r2SCAN meta-GGA run on cubic FeN4 in Fd-3m finished: hyperbolic bandwidth = 0.00 eV, chroma √(a*² + b*²) = 43, L* = 45, a* = 9, b* (yellowness/blueness) = 42, solar absorption efficiency of a flat surface = 71 %
r2SCAN meta-GGA run on tetragonal AsPtSr in I41md finished: hyperbolic bandwidth = 0.00 eV, chroma √(a*² + b*²) = 9, L* = 71, a* = -3, b* (yellowness/blueness) = 9, lowest of the three principal plasma energies = 3.24 eV